Computed values

## amorphous Ga-Zn oxide (Ga:Zn = 2:1), Ga atom (bonded to 4 O; 2.96 Å from the defect) at an O vacancy holding one H (charge -1; as H on metal; the missing O was bonded to 2 Ga and 1 Zn; nearest metals Zn at 1.8 Å, Ga at 1.8 Å, Ga at 2.4 Å, Ga at 3.0 Å and Ga at 3.2 Å)
HSE06 on r2SCAN geometries results
remark: such values missed their lab check; a learned potential made the glass; it may ionize in a larger cell; metals trap two of the electrons; the sign means little, as η is near 1
⁷¹Ga quadrupolar coupling constant C_Q: -19.4 MHz

## amorphous In-Zn mixed oxide with a molar In-to-Zn ratio of 1:5, O atom (bonded to 1 In and 3 Zn; 3.07 Å from the defect) at an O vacancy holding one H (charge +1; as H on metal; the missing O was bonded to 1 In and 3 Zn; nearest metals Zn at 2.0 Å, Zn at 2.2 Å, In at 2.6 Å, Zn at 2.7 Å and Zn at 3.2 Å)
HSE06 on r2SCAN geometries results
remark: such values missed their lab check; a learned potential made the glass
C_Q(¹⁷O): 2.40 MHz

## tantalum diboride in P6/mmm, Li_Ta
r²SCAN results
remark: not checked against measurements; the ideal crystal is unstable in this method
dissolution energy of Li with elemental bulk Li and Ta as reference states: -0.76 eV

## amorphous Ga-Zn mixed oxide with a molar Ga-to-Zn ratio of 5:1, Ga atom (bonded to 4 O at 1.78 to 1.87 Å), undefected host, quenched structure no. 5
HSE06 on r2SCAN geometries results
remark: such values missed their lab check; a learned potential made the glass; the sign means little, as η is near 1
⁷¹Ga quadrupolar coupling constant C_Q: -17.0 MHz

## amorphous In-Ga-Zn oxide (In:Ga:Zn = 3:1:1), O atom (neighbours Ga at 1.85 Å (which has 5 O), In at 2.09 Å (5 O), In at 2.21 Å (6 O)), defect-free, quenched sample 7, 1 eV broadening, energy scale calibrated to ZnO's measured peak
r2SCAN with a full core hole results
remark: not checked against measurements; a learned potential made the glass
maximum cross-section σ_max of the 1st of 3 O K-edge absorption peaks: 0.76 Mb
absolute height of the 2nd of 3 peaks in the oxygen K-edge absorption spectrum: 0.87 Mb
peak absorption cross section σ_peak at the oxygen K edge (3rd peak out of 3): 0.43 Mb

## polar orthorhombic (Pca21) HfO2 with Lu on 6.25% of the cation sites and compensating vacancies on 1.56% of the O sites, (111) epitaxial film, biaxial strain of +2%, alloy modelled by one Hf30Lu2O63 SQS, spatially uniform switching via a tetragonal structure
DFT-LDA results
remark: not checked against measurements
polarization reversal barrier: 47.6 meV per formula unit
energy difference between the reversed and initial states at fixed dopant positions: 8.7 meV per formula unit
Psp (half the switching charge along c): 47.8 μC/cm²

## ZnCl on Zn/Ru(0001) at an Zn precoverage of 15.7 atoms/nm², surface cell area 1.02 nm²
rev-vdW-DF2 results
remark: this method missed its lab check on clean surfaces; an adsorbed state may be short-lived
adsorption energy relative to that on the clean surface (positive = destabilized): 0.80 eV

## CNH2(ads) → CNH(ads) + H(ads) on Si-terminated Mo5Si3(110)
RPBE//rev-vdW-DF2 results
remark: not checked against measurements
ΔEr (each adsorbed species calculated separately): 0.54 eV